We ran GGA-PBEsol on Rb2PoI6 in I4/m and found that its isotropic shear modulus μ (Hill approximation) is 4.22 GPa, its Young's modulus (Voigt–Reuss–Hill average) is 11.25 GPa, its C11 is 19.35 GPa, its C12 is 4.85 GPa and its C13 is 8.55 GPa. We ran PBEsol+D3(BJ) on KNa2P in Fm-3m, No. 225 and found that its electron effective mass m* is 0.14 m_0. We ran GGA-PBEsol on Mg2RhIn3 in R-3m, No. 166 and found that its D(E) averaged from about 0.4 eV below to about 0.4 eV above E_F is 0.383 states/eV per atom, its isotropic shear modulus μ (Hill approximation) is 26.19 GPa, its Young's modulus (Voigt–Reuss–Hill average) is 70.40 GPa, its C11 is 96.95 GPa, its C12 is 56.66 GPa and its C13 is 55.85 GPa. We ran HSE on ZnCu2 in Fd-3m and found that its D(E) averaged from about 0.2 eV below to about 0.2 eV above E_F is 0.309 states/eV per atom. We ran r2SCAN+SOC on Pt3Au6ZnHg2 in Cmm2, No. 35 ((100) biaxial strain, ε = +1%) and found that its D(E) averaged from about 0.4 eV below to about 0.4 eV above E_F is 0.323 states/eV per atom. We ran GGA-PBEsol on Mg4Te3Se in P-43m, No. 215 and found that its transverse elastic wave velocity in the polycrystal is 1.828 km/s and its Debye temperature (elastic) is 194.0 K. We ran HSE on PdWP2 in P6_3/mmc, No. 194 and found that its lowest zone-centre optic mode frequency (negative when imaginary) is 68.64 cm-1. We ran r²SCAN on MgCd3S4 in C2/m, No. 12 (cell parameters taken from MgCd3Se4) and found that its lowest zone-centre optic mode frequency (negative when imaginary) is -29.78 cm-1. When Ca2BiSb2 in Immm is calculated with r²SCAN (remark: without LO-TO splitting), the top zone-centre optical mode is 182 cm-1. When Ta2W4Mo in R-3m, No. 166 (ε_[0001] = -0.8%, uniaxial) is calculated with PET-MAD-S 1.6 (machine-learned potential), the lowest zone-centre optic mode frequency (negative when imaginary) is 115.7 cm-1. We ran r2SCAN+rVV10 on MoAu6Zn in P4/mmm, No. 123 and found that its theoretical E_g is 0.00 eV. When NbMoRh2Pt2Zn2 in C222, No. 21 is calculated with SevenNet-l3i5 (machine-learned potential) (remark: without LO-TO splitting), the top zone-centre optical mode is 197 cm-1.